{"compound": "Sn2Ta", "space_group": "Fddd, no. 70", "method": "PBE", "theoretical density [g/cm³]": 10.18, "formation energy with respect to competing phases [meV/atom]": 1, "cohesion energy [eV per atom]": 4.84, "density of states at the Fermi level [per eV per atom]": 0.56}